Crystal & Space group & Theory & Result \\
\hline
hexagonal CsHo2Te3 & No. 187 & r2SCAN & RMS Fermi velocity v_F,rms 4.61 10⁵ m/s; ratio of the second-smallest to the smallest plasma frequency 4.2 \\
(1 1 2) tetragonal CaPb4Te5 surface & No. 87 & r2SCAN+rVV10 & specific surface energy 0.44 J/m^2 \\